Calculated properties

At the r²SCAN level, InGa2N3 (#36) shows an enthalpy of formation of -0.44 eV atom⁻¹.
At the r2SCAN+rVV10 level, MAX-phase Hf2AlC shows an enthalpy of formation of -0.79 eV atom⁻¹.
At the r²SCAN level, ZrTa2C (#139) shows an enthalpy of formation of -0.43 eV atom⁻¹.
According to r²SCAN, Y4Co4Ga (#12) has an enthalpy of formation of -0.22 eV atom⁻¹.
According to HSE06, Sr5Ta4O15 (#164) has an enthalpy of formation of -3.12 eV atom⁻¹.
At the r2SCAN+rVV10 level, BaB6 (#221) shows an enthalpy of formation of -0.52 eV atom⁻¹. In the lab, it shows a formation enthalpy of -79.6 kcal/mol, or -0.493 eV/atom (298 K).
At the r²SCAN level, SrTeO3 (#148) shows an enthalpy of formation of -2.08 eV atom⁻¹.
At the r2SCAN+rVV10 level, SmSF (P4/nmm) shows an enthalpy of formation of -3.43 eV atom⁻¹.